First-principles data

Calculations on Sn substituting for Ga in GaVO4 [Cmcm] (1 in 6) with PBEsol yield a substitution energy of 1.62 eV.
With vdW-DF3-opt2, we obtain for the (110) surface of V5Cr4Ni [P4/mmm] (8.2 Å film) a mean density of states in a window of roughly ±0.2 eV centred on E_F of 1.128 states/eV per atom.
With PBEsol, we obtain for a (100)-oriented surface of tetragonal BaTiRhP2 [I-4m2] (3.9 Å film) a mean density of states in a window of roughly ±0.2 eV centred on E_F of 0.742 states/eV per atom.
With r2SCAN, we obtain for a C_{N} center (site 2 of 2) in monoclinic In3NP2 [Cm] (1 in 6) a unit cell dimension a of 17.19 Å, a lattice constant b of 3.916 Å, a lattice parameter c of 8.019 Å, a mean distance between the dopant and its 4 nearest neighbours of 2.216 Å and a lattice volume change on a per-atom basis of 0.223 %.
Calculations on a Bi_{V} center in monoclinic SrVO3 [P21/m] (1 in 6) with PBEsol yield a net spin magnetic moment per cell of 4 μB and a highest spin magnetic moment among all atomic sites of 0.696 μB.
Calculations on a (100)-oriented surface of orthorhombic silver indium sulfide (AgInS2) [Pmn21] (8.2 Å film) with HSE06 (remark: doubtful: it includes the strain energy of another functional's geometry) yield a γ_surf of 0.26 J m⁻².
With HSE06+D3(BJ), we obtain for a S_{Te} center (3-fold site) in hexagonal Sb2Te [P-3m1] (1 in 12) a substitution energy of -0.08 eV.
Calculations on a (001)-oriented surface of orthorhombic Ti5NbAl6 [Immm] (5.9 Å film) with r²SCAN+SOC yield a mean density of states in a window of roughly ±0.2 eV centred on E_F of 0.998 states/eV per atom.
Calculations on a (010)-oriented surface of monoclinic TaNb3As2P2 [Cm] (6.8 Å film) with PET-OMat-S (machine-learned potential) yield a γ_surf of 2.33 J m⁻².
With r²SCAN+D3(BJ)-ATM, we obtain for a neutral v_{Sc} center (site 2 of 2) in rhombohedral Sc2TiVO6 [R3] (40-atom cell) (remark: not the ground state) a net spin magnetic moment per cell of 9 μB and a highest spin magnetic moment among all atomic sites of 1.706 μB.
With r2SCAN, we obtain for a neutral Mg_{La} center in hexagonal Mg4LaCu [P-62m] (54-atom cell) a mean density of states in a window of roughly ±0.4 eV centred on E_F of 0.577 states/eV per atom.
With HSE06, we obtain for a (110)-cut slab of Fe2Ge (about 11 Å thick, with Ru for the outermost Fe) a net spin moment of 1.30 Bohr magnetons per atom.
Calculations on an In_{Pt} center in monoclinic Sr3CuPtO6 [C2/c] (1 in 4) with HSE06 (remark: not the ground state; doubtful) yield a calculated widest band gap in the vicinity of the Fermi level of 1.786 eV.
Calculations on a (100)-cut slab of AuCu2In4 (about 11 Å thick (on the ordered crystal's own axes), with Sn for the outermost In) with PBEsol yield an average nearest-neighbor distance ⟨d_NN⟩ of 2.637 Å, a vertical distance between the top and bottom atoms of 9.918 Å and a d_NN between a substituted site and the rest of the film of 2.666 Å.
Calculations on a (100)-oriented surface of tetragonal U2Pd2In [P4/mbm] (7.5 Å film) with PBEsol yield a net spin moment of 0.06 Bohr magnetons per atom.
Calculations on a neutral Hg_{Cd} center (site 2 of 2) in trigonal Cd2HgS3 [P3m1] (24-atom cell, from the pure elements) with r2SCAN yield an E_form of 1.21 eV.
With HSE06, we obtain for a (110)-oriented surface of tetragonal Nb2Au3 [I4/mmm] (6.1 Å film) a calculated energy gap of 0.00 eV.
With r²SCAN+SOC, we obtain for a neutral Hf_{i} center in orthorhombic Hf5Ga2Sb [Fmmm] (32-atom cell, from the pure elements) (remark: doubtful: it includes the strain energy of another functional's geometry) an E_form of 4.02 eV.
With r2SCAN, we obtain for NbWSSe3 [Pmn21] (remark: doubtful: it includes the strain energy of another functional's geometry) a formation energy of -0.86 eV/atom.
With HSE06, we obtain for a Pd_{Pt} center in L12 Pt3Ag (1 in 24) a substitution energy of -0.11 eV.
Calculations on Y3PdCu2 [P4/mmm] with r2SCAN yield a volume of 21.0 Å³ per atom.
With r2SCAN, we obtain for a (11-20)-oriented surface of trigonal ScHfN [P3m1] (8.0 Å film) a mean density of states in a window of roughly ±0.2 eV centred on E_F of 0.775 states/eV per atom.
Calculations on a Cu_{Zn} center (site 1 of 2) in tetragonal ordered Cd0.2Zn0.8O [I-4m2] (1 in 20) with HLE16 yield a net spin magnetic moment per cell of 0.988 μB and a highest spin magnetic moment among all atomic sites of 0.471 μB.
With HSE06, we obtain for the (100) surface of Np [P4/nmm] (11.4 Å film) (remark: doubtful: it includes the strain energy of another functional's geometry) a γ_surf of 1.65 J m⁻².